Calculated properties

Crystal	Symmetry	System	Method	Calculated minimum vertical band gap [eV]
hexagonal La$_2$SSe$_2$	P$\bar{6}$m2, no. 187	+2.4% equibiaxial strain in (10$\bar{1}$0), other strain components zero	HSE06@PBE	2.438
orthorhombic HfF$_2$Br$_2$	Cmmm, no. 65	-	GLLB-SC	4.792